Task: estimate the optB88-vdW result for ScCu2Ga [P4/mmm].
Answer: density of states within about 0.2 eV of the Fermi level 0.453 states/eV per atom and mean Fermi velocity 5.306 10⁵ m/s

Q: What does MS-B86bl give for Co2C [Pnnm] (-0.75% biaxial strain in the (001) plane)?
A: The density of states within about 0.2 eV of the Fermi level is 0.886 states/eV per atom, the energy relative to the unstrained cell is 1.375 meV/atom and the mean in-plane stress, positive in tension is -3.354 GPa.

Task: estimate the optB88-vdW result for W2PtNi [Pmm2].
Answer: density of states within about 0.2 eV of the Fermi level 0.717 states/eV per atom and mean Fermi velocity 3.674 10⁵ m/s

Task: estimate the SOGGA result for BaRh3Al2 [P6/mmm] (using the BaRh3Sn2 cell parameters) (remark: doubtful: the k-mesh, or the interpolation on it, may be too coarse).
Answer: density of states within about 0.2 eV of the Fermi level 0.595 states/eV per atom

Task: estimate the HSE06 result for BaZn2Sn3 [P6/mmm] (remark: doubtful: the k-mesh, or the interpolation on it, may be too coarse).
Answer: density of states within about 0.2 eV of the Fermi level 0.383 states/eV per atom

Q: What does r2SCAN give for ZrNiSi [C2/m]?
A: The density of states within about 0.2 eV of the Fermi level is 0.665 states/eV per atom, the Drude plasma energy (mean over directions) is 3.520 eV and the resistivity times mean free path, ρλ (mean over directions) is 13.52 10⁻¹⁶ Ω m².

Task: estimate the AM05 result for NbZrTa2N4 [Pmm2].
Answer: density of states within about 0.2 eV of the Fermi level 0.330 states/eV per atom

Task: estimate the r2SCAN result for SrHgSn [P63mc] (+1% uniaxial strain along [0001]).
Answer: density of states within about 0.2 eV of the Fermi level 0.143 states/eV per atom, energy relative to the unstrained cell 0.128 meV/atom and uniaxial stress, positive in tension 0.143 GPa

Task: estimate the optB86b-vdW result for ZnAs [P-1].
Answer: density of states within about 0.2 eV of the Fermi level 0.073 states/eV per atom

Task: estimate the r2SCAN result for B19 MoRh [Pmma].
Answer: density of states within about 0.2 eV of the Fermi level 0.760 states/eV per atom and mean Fermi velocity 5.221 10⁵ m/s

Q: What does r2SCAN+SOC give for BaPt2As [I-42d] (-3% [110] uniaxial strain) (remark: doubtful)?
A: The density of states within about 0.2 eV of the Fermi level is 0.305 states/eV per atom.

Task: estimate the PBEsol result for Ba2Cd4P2SbAs [I4mm] (using the Ba2Ca4P2SbAs cell parameters).
Answer: density of states within about 0.2 eV of the Fermi level 0.364 states/eV per atom

Q: What does HSE06 give for SnPb2CGe2 [I-4m2]?
A: The density of states within about 0.2 eV of the Fermi level is 0.171 states/eV per atom.

Q: What does PBEsol give for Ta2Ni [P4/nmm]?
A: The density of states within about 0.2 eV of the Fermi level is 0.892 states/eV per atom.

Task: estimate the revTPSS result for Sc2Zr2Cu [I4/mmm] (using the Sc2Zr2Ag cell parameters).
Answer: density of states within about 0.2 eV of the Fermi level 1.431 states/eV per atom

Q: What does HSE06 give for CuGeSbTe [R3m] (+2.4% shear strain between [0001] and [11-20])?
A: The density of states within about 0.2 eV of the Fermi level is 0.094 states/eV per atom, the energy relative to the unstrained cell is 1.175 meV/atom and the shear stress is 0.576 GPa.